formula & space group & theory & theoretical band gap [eV] \\
\hline
Ti₃Ta₃C₄Si₂ & P3m1, no. 156 & hybrid DFT (HSE06) & 0.00 \\
CdAl₂GeSbAs₃ & Cm, no. 8 & hybrid DFT (HSE06) & 1.36 \\
intermetallic SrMgCu₂Zn₂ & P-3m1, no. 164 & DFT (r2SCAN) & 0.00 \\
Li₂GaO₂F & P-3m1, no. 164 & DSH & 8.34 \\